First-principles data

compound	symmetry	case	method	result
InGaP2	Cm	-	r2SCAN	cell length a 13.28 Å; lattice parameter b 4.003 Å; lattice parameter c 6.974 Å; ∠(a, c) of the conventional cell 99.82 deg
RuAl2	I4/mmm	Zr_{Ru}, substitution level 1/9	r2SCAN	cell length a 3.164 Å; lattice parameter c 8.540 Å; average nearest-neighbor distance at the 14-coordinate dopant site 2.871 Å; relative change in volume per atom 3.873 %